Crystal  Symmetry  Method  Result  measured
EuBrCl  Pnma  r²SCAN+rVV10  D_calc 5.65 g/cc; energy above the lowest-energy combination of other phases -29 meV atom⁻¹; cohesive energy 4.35 eV/atom  -
HBO  Pca21  DFT (r2SCAN)  D_calc 1.81 g/cc; energy above the lowest-energy combination of other phases 20 meV atom⁻¹; cohesive energy 5.20 eV/atom  -
KCo2ScS4  P-3m1  r²SCAN+rVV10  D_calc 3.37 g/cc; energy above the lowest-energy combination of other phases 60 meV atom⁻¹; cohesive energy 4.64 eV/atom  -
ThIn  Pm-3m  DFT (r2SCAN)  D_calc 9.80 g/cc; cohesive energy 4.44 eV/atom; D(E_F) 0.741 per eV per atom  -
cesium oxide  P21/c  r²SCAN+rVV10  D_calc 5.05 g/cc; energy above the lowest-energy combination of other phases 34 meV atom⁻¹; cohesive energy 2.63 eV/atom  Cs2O (anti-CdCl2 type, R-3m): density 4.71 g/cm³ (powder, calculated from measured lattice constants, X-ray density); Cs2O (hexagonal, R-3m): cohesive energy 2.4995 eV per atom (0 K)
TmPt2Al  Fm-3m  DFT-PBE  D_calc 13.73 g/cc; D(E_F) 0.45 per eV per atom  -
CsZn4P3  P4/mmm  DFT-PBE  D_calc 4.59 g/cc; energy above the lowest-energy combination of other phases -41 meV atom⁻¹; cohesive energy 2.27 eV/atom  -
Na2PtO2F2  Pbam  DFT (r2SCAN)  D_calc 6.18 g/cc; energy above the lowest-energy combination of other phases 166 meV atom⁻¹; cohesive energy 3.96 eV/atom  -
BaTaO2N  Pmc21  DFT (r2SCAN)  D_calc 8.56 g/cc; energy above the lowest-energy combination of other phases 6 meV atom⁻¹; cohesive energy 6.75 eV/atom  -
ZrFe6Ga6  Immm  DFT (r2SCAN)  D_calc 7.75 g/cc; energy above the lowest-energy combination of other phases -28 meV atom⁻¹; cohesive energy 4.17 eV/atom; D(E_F) 0.37 per eV per atom  -
NaTlBi2  P4/mmm  r²SCAN+rVV10  D_calc 9.13 g/cc; energy above the lowest-energy combination of other phases 13 meV atom⁻¹; cohesive energy 2.34 eV/atom; D(E_F) 0.39 per eV per atom  -
Ti5Cu4As4  I4/m  DFT (r2SCAN)  D_calc 7.02 g/cc; energy above the lowest-energy combination of other phases 59 meV atom⁻¹; cohesive energy 4.53 eV/atom; D(E_F) 0.40 per eV per atom  -